First-principles data

low gallium albite (NaGaSi3O8) by r2SCAN -> modulus of the gallium nuclear quadrupole coupling e²Qq/h 12.2 MHz, highest-frequency Ga NQR line 6.95 MHz
monoclinic BiSbF8 (P2_1/m, No. 11) by r2SCAN+rVV10 -> modulus of the antimony nuclear quadrupole coupling e²Qq/h 50.9 MHz, highest-frequency Sb NQR line 15.0 MHz
CaPdSi (P213) by r2SCAN -> modulus of the palladium nuclear quadrupole coupling e²Qq/h 127 MHz, highest-frequency Pd NQR line 38.2 MHz, V_zz at the Si nucleus 3.03 ×10²¹ V/m², EFG asymmetry parameter η at the Si site 0.00
monoclinic LiTl3In2I6 (C2/m, No. 12) by r2SCAN+rVV10 -> modulus of the indium nuclear quadrupole coupling e²Qq/h 18.0 MHz, highest-frequency In NQR line 2.87 MHz
monoclinic La2GeRuO8 (C2, No. 5) by r2SCAN -> modulus of the ruthenium nuclear quadrupole coupling e²Qq/h 153 MHz, highest-frequency Ru NQR line 44.1 MHz
tetragonal ScCoSn4 (I4/mcm, No. 140) by r2SCAN -> modulus of the cobalt nuclear quadrupole coupling e²Qq/h 26.7 MHz, highest-frequency Co NQR line 5.73 MHz, V_zz at the Sn nucleus 8.69 ×10²¹ V/m², EFG asymmetry parameter η at the Sn site 0.91
trigonal NaYGeCl6 (P-31c, No. 163) by r2SCAN+rVV10 -> modulus of the chlorine nuclear quadrupole coupling e²Qq/h 13.0 MHz, highest-frequency Cl NQR line 7.03 MHz
orthorhombic Na3CuO2 (Ibam, No. 72) by r2SCAN -> modulus of the oxygen nuclear quadrupole coupling e²Qq/h 3.65 MHz, highest-frequency O NQR line 1.09 MHz